| compound | symmetry | case | method | remark | result |
|---|---|---|---|---|---|
| monoclinic LaAs₂P₃ | No. 11 | electrons in the conduction band | HSE06 with spin–orbit coupling | - | S (900 K, doping 1e+18 cm⁻³) -6 μV K⁻¹ |
| Cs₂AgSbCl₆ double perovskite | No. 225 | geometry optimized at the r²SCAN+rVV10 level | G₀W₀@HSE06 | - | theoretical E_gap 3.2 eV |
| K2PdC2 | P-3m1 | at 300 K | r²SCAN | - | c-axis lattice thermal conductivity 18 W/mK |
| orthorhombic hafnium gold silicide (HfAuSi) | No. 63 | - | r²SCAN | - | Vzz(Hf) 5.37 ×10²¹ V/m²; Vzz(Au) -5.82 ×10²¹ V/m²; asymmetry parameter η of the Au EFG tensor 0.89 |
| Ba3Mg4Zn4 | I-43m | - | r²SCAN | - | plasma energy ħω_p 2.04 eV; root-mean-square Fermi velocity 2.33 ×10⁵ m/s; product of resistivity and mean free path 30.2 ×10⁻¹⁶ Ω m² |
| tetragonal Cr-Ni-Ir compound Cr₂NiIr | No. 123 | - | r²SCAN | - | Vzz(Ir) -0.05 ×10²¹ V/m²; asymmetry parameter η of the Ir EFG tensor 0.00; magnitude of CQ(Ir) 1.07 MHz; highest NQR transition frequency for Ir 0.535 MHz |
| orthorhombic Te₂SO₇ | No. 31 | - | r²SCAN+rVV10 | - | ferroelectric switching barrier (upper bound) 140 meV atom⁻¹; upper bound on the polar well depth 140 meV atom⁻¹ |
| cubic Ba₂InSbO₆ | No. 225 | La-on-Ba substitution, at the allowed chemical potentials that minimize its formation energy | r²SCAN with HSE06 band edges | further charges may be stable | defect formation energy at the valence band maximum (q = +1) -2.49 eV; defect formation energy at the valence band maximum (q = 0) 0.12 eV |
| BiOI on GeI2 | - | - | HSE06 with a spin-orbit shift | - | theoretical band gap Eg of GeI₂ 2.665 eV; theoretical band gap Eg of BiOI 1.938 eV |
| hexagonal iridium germanide (IrGe) | No. 194 | - | r²SCAN | - | Vzz(Ir) -28.8 ×10²¹ V/m²; asymmetry parameter η of the Ir EFG tensor 0.00; magnitude of CQ(Ir) 568 MHz; highest NQR transition frequency for Ir 284 MHz |
| tetragonal Ni-Ir-Pd compound Ni₄IrPd₃ | No. 139 | - | r²SCAN | - | Vzz(Ir) 5.01 ×10²¹ V/m²; asymmetry parameter η of the Ir EFG tensor 0.00 |
| CaFe2O4-type BaGd₂O₄ | - | neutral Gd vacancy, Wyckoff 4c, x = 0.08, y = 0.25, z = 0.39, gadolinium-rich | r²SCAN | - | unrelaxed defect formation energy 14.35 eV |